monoclinic Cs3NaPt2(CN)8·3H2O in C2/c, no. 15, (11-1)-oriented surface, outermost layer H, subsurface N2H, from the bulk band edges
functional: r²SCAN+rVV10
electron affinity χ: 3.93 eV

tetragonal TmFe2Si2 (thulium iron silicide) in I4/mmm, no. 139, (101)-oriented surface, outermost layer half a plane of Tm, subsurface Fe
functional: r2SCAN
change in distance of the outermost Tm atoms from the slab midplane on relaxation: -0.29 angstrom

orthorhombic Ca2RuO4 (calcium ruthenium oxide) in Pbca, no. 61
functional: r2SCAN
magnetization M: 0.00 μ_B/atom

In2TeSe4 in I4/m, interstitial Te, in the growth that favours it most
functional: r²SCAN+rVV10 with HSE06 band edges
formation energy (charge +4, Fermi level at VBM): -1.85 eV
formation energy (charge +3, Fermi level at VBM): -1.37 eV
formation energy (charge +1, Fermi level at VBM): 1.01 eV
formation energy (charge 0, Fermi level at VBM): 1.91 eV
formation energy (charge -1, Fermi level at VBM): 3.96 eV
formation energy (charge -2, Fermi level at VBM): 5.17 eV